[r2SCAN] monoclinic Ta2V2Mo3 (C2/m): ρλ along the worst axis = 8.94 ×10⁻¹⁶ Ω m²